DFT results

NiCuSi [F-43m, No. 216], (110) surface, 9.5 Å thick film by DFT-PBEsol → work function 4.78 eV
CoNiSi₄ [P4/mmm, No. 123], neutral V_Si defect, simulation box of 24 atoms by DFT-PBEsol → avg. 1NN radial relaxation around the defect (+ outward, − inward) 0.020 Å, maximum atomic displacement in the host lattice 0.047 Å
L10 NiFe, (101) surface, 8.2 Å thick film by DFT-PBE → work function 4.87 eV
SnPtSe₄ [P-3m1, No. 164], Bi_Sn defect, 1/4 substitution by optB86b-vdW (remark: doubtful: it includes the strain energy of another functional's geometry) → energy of substitution 0.64 eV
GaNO₄ [I-4, No. 82], (100) surface, 9.1 Å thick film by HSE06@PBE → computed bandgap energy 5.19 eV
LaCo₂Ge [R-3m, No. 166], (11-20) surface, 8.1 Å thick film by SevenNet-0 (machine-learned potential) → surface energy σ 1.20 J/m2
InGaPAs [P3m1, No. 156], Hg_In defect (next to 3 As and 1 P), 1/8 substitution by DFT-PBEsol → unit-cell parameter a 4.039 Å, c 13.53 Å, ⟨dNN⟩ (dopant site, 4-fold coordination) 2.562 Å, volumetric strain based on volume per atom -0.549 %
Zr₂TiSnO₈ [I-4m2, No. 119] by DFT (r2SCAN) (remark: doubtful) → hole effective mass (harmonic mean over directions) 2.946 mₑ
InGaAl₂O₆ [R3, No. 146] by PBE+D3(BJ) → computed largest spacing between adjacent energy levels near the Fermi level 2.913 eV, computed E_LUMO − E_HOMO 2.913 eV
scheelite-type AgReO₄, (001) surface, 5.7 Å thick film by DFT (r2SCAN) → surface energy σ 0.27 J/m2
InAl₂Sb₂As [P3m1, No. 156], neutral V_Sb defect (next to 4 Al), simulation box of 24 atoms by DFT-PBEsol → avg. 1NN radial relaxation around the defect (+ outward, − inward) -0.278 Å, maximum atomic displacement in the host lattice 0.891 Å
Ba₂F₂BrI [P4mm, No. 99] by SevenNet-l3i5 (machine-learned potential) → V/N 28.9 Å³ per atom
InGa₂P₂Sb [P3m1, No. 156], (11-20) surface, 8.1 Å thick film by DFT-PBEsol → computed direct gap Eg,dir 1.098 eV
Ru₂CoNiAl₄ [R-3m, No. 166], neutral Co_Al defect (14-fold site), 32-atom cell, μi = μi(pure element) by PET-OMat-S (machine-learned potential) → E_form 2.05 eV
ZrV₂CN₂ [P3m1, No. 156], (11-20) surface, 7.6 Å thick film by PET-OMat-S (machine-learned potential) → surface energy σ 2.04 J/m2
TaMoN2 [P63/mmc], neutral Ta vacancy, 32-atom cell, from the pure elements by DFT (LDA) (remark: doubtful: it includes the strain energy of another functional's geometry) → E_form 4.52 eV